Simulation summary

Calculations on lanthanum platinum borocarbide in I4/mmm, #139 with r2SCAN meta-GGA yield a magnetic moment of 0.00 Bohr magnetons per atom. With HSE06 hybrid DFT, we obtain for B<sub>2</sub>KO<sub>6</sub>Sb in Cc, #9 a magnetic moment of 0.00 Bohr magnetons per atom. With r2SCAN+rVV10, we obtain for CsNbS<sub>4</sub>Tl<sub>2</sub> in I-42m, #121 a magnetic moment of 0.00 Bohr magnetons per atom. With GGA-PBE, we obtain for aluminium tungstate in R32, #155 a magnetic moment of 0.00 Bohr magnetons per atom. Calculations on AsCrS in Pmn2<sub>1</sub>, #31 with r2SCAN meta-GGA yield a magnetic moment of 1.00 Bohr magnetons per atom. Calculations on BaC<sub>2</sub>Re<sub>2</sub> in I4/mmm, #139 with r2SCAN meta-GGA yield a magnetic moment of 0.00 Bohr magnetons per atom. Calculations on IrPbPdPt<sub>7</sub> in I4/mmm, #139 with r2SCAN meta-GGA yield a magnetic moment of 0.00 Bohr magnetons per atom. With PBE0, we obtain for beryllium aluminium oxide in P-3m1, #164 a magnetic moment of 0.00 Bohr magnetons per atom. Calculations on μ-Co<sub>7</sub>W<sub>6</sub> with GGA-PBE yield a magnetic moment of 0.15 Bohr magnetons per atom. Calculations on AgKTe in I4<sub>1</sub>/amd, #141 with GGA-PBE yield a magnetic moment of 0.00 Bohr magnetons per atom. With r2SCAN+U+rVV10, we obtain for β-manganese(II) pyrovanadate in C2/m, #12 a magnetic moment of 0.91 Bohr magnetons per atom. Calculations on Ba<sub>3</sub>InRh<sub>5</sub> in P-3m1, #164 with r2SCAN meta-GGA yield a magnetic moment of 0.00 Bohr magnetons per atom. Calculations on B<sub>2</sub>Ba<sub>2</sub>PdPt<sub>2</sub> in Cmcm, #63 with r2SCAN meta-GGA yield a magnetic moment of 0.00 Bohr magnetons per atom. Calculations on BaMg<sub>2</sub> in I4<sub>1</sub>/amd, #141 with GGA-PBE yield a magnetic moment of 0.00 Bohr magnetons per atom. Calculations on BrNSi in Pca2<sub>1</sub>, #29 with r2SCAN meta-GGA yield a magnetic moment of 0.00 Bohr magnetons per atom. Calculations on LuAuS2 in R-3m with GGA-PBE yield a magnetic moment of 0.00 Bohr magnetons per atom. With r2SCAN+rVV10, we obtain for Th2MgH6 in I4/mmm a magnetic moment of 0.00 Bohr magnetons per atom. With r2SCAN+rVV10, we obtain for alpha-quartz-type gallium(III) arsenate a magnetic moment of 0.00 Bohr magnetons per atom. With GGA-PBE, we obtain for AsPd<sub>3</sub> in I-4, #82 a magnetic moment of 0.00 Bohr magnetons per atom. With r2SCAN meta-GGA, we obtain for HgO<sub>6</sub>Pb<sub>2</sub>W in R3, #146 a magnetic moment of 0.00 Bohr magnetons per atom. With GGA-PBE, we obtain for AlHoIr in Pnma, #62 (remark: 4f moments left out) a magnetic moment of 0.00 Bohr magnetons per atom. With rev-vdW-DF2, we obtain for C4S4Cl2 in P1 a magnetic moment of 0.00 Bohr magnetons per atom. Calculations on CaP<sub>4</sub>Rh<sub>6</sub> in P-6m2, #187 with r2SCAN meta-GGA yield a magnetic moment of 0.00 Bohr magnetons per atom. With HSE06 hybrid DFT, we obtain for lutetium tellurate in P312, #149 a magnetic moment of 0.00 Bohr magnetons per atom.